Q: What does r²SCAN give for Zr2Al5Si (Pbam)?
A: The atomic volume is 16.8 Å³/atom.